Simulation summary

r2SCAN+rVV10 predicts that gray As in R$\bar{3}$m (at 2 GPa, started as C2/m) (remark: doubtful: it includes the strain energy of another functional's geometry) has an enthalpy relative to the Cmce structure of -39.89 meV/atom. PBEsol predicts that Li$_{2}$CuAlAs$_{2}$ (lithium copper aluminum arsenide) in R3m (at 10 GPa) has a density of states within about 0.2 eV of the Fermi level of 0.084 states/eV per atom. PBEsol predicts that Sr$_{2}$HfSnO$_{6}$ (strontium hafnium tin oxide) in I4/m (remark: doubtful) has a hole mass (harmonic mean over directions) of 2.163 m_e. PBE predicts that ordered InP$_{0.25}$As$_{0.75}$ in Cmm2 (+3.6% biaxial strain in the (100) plane, other dimensions held) has a mean distance to the nearest neighbour of 2.687 Å, a shortest distance from As to its first shell of neighbours of 2.714 Å and a longest distance from As to its first shell of neighbours of 2.756 Å. Tersoff (force field) predicts that Ge3Si7 in Cm (-2.4% uniaxial strain along [010]) has an energy relative to the unstrained cell of 5.272 meV/atom and a uniaxial stress, positive in tension of -3.324 GPa. PBE gives H4MnO2BrCl in Cm (+1.5% uniaxial strain along [010]) a volume of 15 Å³/atom. PBEsol predicts that Cu$_{2}$Ba$_{2}$PSb in P$\bar{6}$m2 has a volume of 26 Å³/atom. SevenNet-0+D3(BJ) (machine-learned potential) gives Hf$_{5}$SiN$_{8}$ in F$\bar{4}$3m an energy of formation of -1.7 eV/atom.